{"compound": "Sc3Ir2Zn(110)", "space_group": "P4/mmm, no. 123", "system": "4.5-Å-thick slab", "method": "PET-OMAD-S (machine-learned potential)", "surface energy [J/m2]": 1.50}
{"compound": "MgZrNi", "space_group": "P-62m, no. 189", "method": "MVS", "density of states within about 0.4 eV of the Fermi level [states/eV per atom]": 0.793}
{"compound": "CoTeI", "space_group": "C2/m, no. 12", "system": "nanosheet, 1-layer", "method": "HSEsol", "computed band gap [eV]": 1.41}
{"compound": "BaMoSbO6", "space_group": "P312", "method": "PBEsol", "remark": "without LO-TO splitting", "top optical phonon [cm-1]": 681}